Calculated properties

At the DD-r²SCANH level, YAl2Ga2N5 [R3m] shows a calculated band gap of 3.64 eV. At the HSE level, Hg2Zn4TeSSe4 [C2] (+1.2% shear strain between [100] and [010]) shows a calculated band gap of 1.27 eV. According to HSE, Y2GaC [R-3m] has a calculated band gap of 0.00 eV. At the r²SCAN+D3(BJ) level, Sn3S2Se4 [P3m1] shows a calculated band gap of 0.95 eV.